DFT results

Formula & Case & Method & Remark & Relative Gibbs energy of intermediate 4 (adduct, 25 °C, separated reactants taken as zero) [kJ mol⁻¹] & Gibbs free energy change from the separated reactants to the product complex at 25 °C [kJ mol⁻¹] \\
\hline
the aqueous cleavage of the Si-N bond of SiF3-NHSiH3 (a cluster model of silicon nitride) by water (helped by ethylenediamine) & 3 further explicit waters, etchant at 1 mol/L, associative path & ωB97M-V/C-PCM//B3LYP-D4 & this method missed its lab check & -9.7 & -69.4 \\